GaAlSSe2 in Cc, #9, (010) slab, 23.0 Å thin film / HSE12s+SOC / E_vac − E_CBM 3.60 eV
CoC4N2H8O4 in C2/m, #12, two-dimensional crystal, 1L nanosheet / r2SCAN+rVV10 / E_f -0.56 eV per atom